DFT-LDA predicts that B substituting for Te in rock-salt GaTe in Fm-3m (3.7% B) has a density of states within about 0.4 eV of the Fermi level of 0.375 states/eV per atom.

DFT (PBEsol) predicts that a neutral native Pt interstitial (Pt(i)) in BaPd8Pt4 in C2/m, monoclinic (26-atom cell) has a density of states within about 0.4 eV of the Fermi level of 1.122 states/eV per atom.

DFT-LDA gives Ca2CuPt3 in R-3m, rhombohedral a density of states within about 0.4 eV of the Fermi level of 0.504 states/eV per atom.

TPSS predicts that a Co-for-Ni substitution (Co(Ni)) in InLi2Ni in F-43m, cubic (12.5% Co) has a density of states within about 0.4 eV of the Fermi level of 0.498 states/eV per atom, a spin polarisation near the Fermi level of -8.70 %, a net spin moment of the cell of 1.53 μB and a largest spin moment on one atom of 1.252 μB.

r2SCAN meta-GGA predicts that Co substituting for As in Sc4Sb2AsTe in P2/m (1 in 4) has a density of states within about 0.4 eV of the Fermi level of 0.324 states/eV per atom.

r2SCAN meta-GGA gives neutral antisite Zn on the Y sublattice (Zn(Y)) in AgMg3Y3Zn2 in P31m, trigonal (27-atom cell) a density of states within about 0.4 eV of the Fermi level of 0.710 states/eV per atom.

DFT (PBEsol) gives AsBiNb2Sc2 in Cmcm, orthorhombic a density of states within about 0.4 eV of the Fermi level of 0.701 states/eV per atom and an energy of mixing from ScNbBi and ScNbAs in the I4/mmm structure of 54.54 meV/atom.

r2SCAN meta-GGA gives a Zn-for-Si substitution (Zn(Si)) in MgNi2Si2 in I4/mmm, tetragonal (1 in 10) a density of states within about 0.4 eV of the Fermi level of 0.451 states/eV per atom.